Simulation summary

Ge(100)-(2×1), with one H on each dimer atom, F atom (bonded to Ge of the surface; 0.1 Å above the adsorbate-free surface's top heavy atom) of reacted ClF3 (split into ClF (on H) and 2 × F (on Ge)), coverage 0.78 per nm² by r²SCAN ΔSCF on r²SCAN+rVV10 geometries (remark: other products may be lower) -> F 1s binding energy (referenced to the vacuum level of the adsorbate-free surface, calibrated to one measured line) 688.67 eV
a-Si$_3$N$_4$ with 4.3 NH$_2$/nm² and 4.3 NH/nm², etch step (*N)2(*NH)Si(NH2) + HF(g) + H2O(g) → (*N)2(*NH)SiF + H2O(g) + NH3(g) (HF replacing NH2, with H2O as the proton's relay), Si site with initial Si-N bond lengths of 1.71, 1.71, 1.81 and 1.85 Å, cleavage of the 1.71 Å bond, 1.16 nm² surface cell by r²SCAN+rVV10 (remark: one patch of a glass that a learned potential made; one site of one small amorphous model; the saddle covers only part of the step; the surface is metastable, as it has a lower form) -> ZPE correction to E$_a$ (adsorbed state → TS) 0.05 eV, change in zero-point energy from the separated reactants to the transition state 0.24 eV
amorphous indium-gallium oxide (2:1 In:Ga), O atom (bonded to 2 In and 1 Ga; 3.27 Å from the defect) at interstitial H (charge -1; as a hydroxyl; nearest metals In at 2.6 Å, In at 2.6 Å, In at 2.6 Å, Ga at 2.8 Å and In at 2.9 Å) by DFT (r2SCAN) (remark: not checked against measurements; a learned potential made the glass; it may ionize in a larger cell; metals trap two of the electrons, and in HSE06 such forms are almost never as stable as charge +1; without the cell's charged background, about 0.2 eV higher per unit of positive charge; with the core hole its sign may differ) -> ΔE$_B$(O 1s, initial state) with respect to the pristine-film O average -0.15 eV, initial-state O 1s core-level binding energy shift relative to the same atom in the defect-free structure -0.21 eV
the reaction H2O* + O* → 2 OH* on Si/Ti-terminated Ti5Si3(0001) by harmonic transition-state theory on RPBE//rev-vdW-DF2 (remark: the program warned about an electronic state; an adsorbed atom has sunk below the surface; the barrier may be too low, as DFT didn't follow the whole path) -> log10 of the forward rate constant in s⁻¹ at 200 °C, per site at unit coverages 6.4, log10 of the forward rate constant in s⁻¹ at 300 °C, per site at unit coverages 7.4, log10 of the forward rate constant in s⁻¹ at 400 °C, per site at unit coverages 8.1
L12 Al$_3$Sc Σ5 (310)[001] STGB containing W substituted for Sc, 1.89 solute atoms/nm² by LAK + Landauer transport (remark: the same calculation in r2SCAN missed its lab check on pure metals' clean boundaries; may not be converged) -> solute-induced increase in specific grain boundary resistance 0.25 fΩ m², areal resistance 2.06 fΩ m², mean electron reflectivity 54.3 %, ballistic Landauer conductance per unit area 0.2637 ×10¹⁵ S/m²
the gas-phase silylation SiH(N(CH3)2)3 + Si2H6 → CH3N(CH3)SiH(SiH3)N(CH3)CH3 + SiH3N(CH3)2 by ωB97X-D3(BJ) -> Δ$_r$S(298 K, 1 bar) 36.6 J/(mol K), zero-point energy correction to the reaction enthalpy 0.8 kJ mol⁻¹
silver-containing Σ = 7 (321)[$\bar{1}$11] symmetrical tilt boundary in body-centred cubic Mo, solute in place of Mo, solute density per area 1.08 nm⁻² by r²SCAN + Landauer transport (remark: this method missed its lab check on pure metals' clean boundaries; may not be converged) -> solute-induced increase in specific grain boundary resistance 0.060 fΩ m², areal resistance 0.827 fΩ m², mean electron reflectivity 49.6 %, ballistic Landauer conductance per unit area 0.6004 ×10¹⁵ S/m²
tetragonal (P42/nmc) ZrO2 with Ge on 6.25% of the cation sites and Ce on 6.25% of the cation sites, stress-free, one quasi-random Zr28Ge2Ce2O64 cell by hybrid DFT (HSE06) (remark: the same calculation in r2SCAN+rVV10 missed its lab check) -> mean static relative permittivity at constant strain 32.0, lowest principal static dielectric constant at constant strain 30.1, median principal value of the static relative permittivity tensor, constant strain 30.3, largest eigenvalue of the static dielectric tensor at fixed strain 35.8
dissociation of adsorbed Ni(PF$_3$)$_4$ into adsorbed Ni(PF$_3$)$_3$ and PF$_3$ on the Ni/Si-terminated NiSi(111) surface bearing 3.9 I atoms per nm², periodic surface cell of 1.54 square nanometres by RPBE//rev-vdW-DF2 -> apparent activation energy relative to the gas-phase reactant 1.45 eV
amorphous Ga-Zn oxide (Ga:Zn = 5:1), O atom (neighbours Ga at 1.82 Å (which has 5 O), Zn at 1.89 Å (4 O), Zn at 1.99 Å (3 O); 2.48 Å from the defect) at an O vacancy (charge 0; the missing O was bonded to 2 Ga and 2 Zn; nearest metals Zn at 1.6 Å, Ga at 1.6 Å, Zn at 2.2 Å, Ga at 2.3 Å and Ga at 3.2 Å), 1 eV broadening, energy scale calibrated to ZnO's measured peak by r²SCAN with a full core hole (remark: not checked against measurements; a learned potential made the glass) -> X-ray absorption cross-section σ at O K-edge peak 1 of 3 1.16 Mb, maximum cross-section σ$_{max}$ of O K-edge absorption peak 2 of 3 0.53 Mb, O K-edge absorption cross section at the 3rd of 3 peaks 0.41 Mb
InGaZnO$_4$ (amorphous, 6.9 surface OH per nm²), surface Zn atom (bonded to 4 O; 2.5 Å below the adsorbate-free surface's top heavy atom) beside the adsorbed product of the step O-HfCl3* + H2O → O-HfCl2(OH)* + HCl (earlier: HfCl4 binds at O-H and loses Cl as HCl), θ = 0.86 nm⁻² by HSE06 ΔSCF on r²SCAN+rVV10 geometries (remark: its lab check passed, but had no case like this; one small patch, and a learned potential made the glass; the surface is metastable, as it has a lower form; the product may have lower forms) -> Zn 2p3/2 CLS relative to the substrate component 0.13 eV
aminated (001) surface of monoclinic HfO$_2$ with 3.8 bridging NH$_2$ and 3.8 bridging OH groups per nm², C atom (in C8H25N4Sn; bonded to 3 H and N; 1.7 Å above the adsorbate-free surface's top heavy atom; one of 6 alike) of reacted Sn(NMe2)4 (turned into C8H25N4Sn (with H from the slab, on Hf and N)), θ = 0.95 nm⁻² by r²SCAN+rVV10 (remark: the surface is metastable, as it has a lower form; other products may be lower) -> length of the shortest carbon–hydrogen bond 1.09 angstrom, longest C–H bond length 1.10 angstrom, bond length d(C-N) 1.47 angstrom